Q: What does r²SCAN+rVV10 give for the V2GaN MAX phase (10-10) surface?
A: The E_surf is 1.86 J/m2.

Task: estimate the r²SCAN+rVV10 result for rhombohedral BaLa3Te4 [R-3m].
Answer: shear modulus G 24 GPa and E 62 GPa

Task: estimate the DFT-r2SCAN result for hexagonal La5CuPb3 [P63/mcm].
Answer: average volume per atom 32.3 Å³/atom

Task: estimate the DFT-r2SCAN result for orthorhombic YPtGe [Pnma].
Answer: shear modulus G 61 GPa and E 158 GPa

Task: estimate the r²SCAN+rVV10 result for alpha-TiNI [Pmmn].
Answer: net magnetic moment μ 0.00 μB per atom

Q: What does r²SCAN+rVV10 give for tetragonal PaB4 [P4/mbm] (no spin)?
A: The formation energy from the elements is -0.65 eV/atom.

Task: estimate the DFT-r2SCAN result for Pd2Pt5Zn [I4/mmm].
Answer: average volume per atom 14.9 Å³/atom

Task: estimate the DFT-r2SCAN result for the monoclinic FeRh6B3 (100) surface [Cm].
Answer: E_surf 2.07 J/m2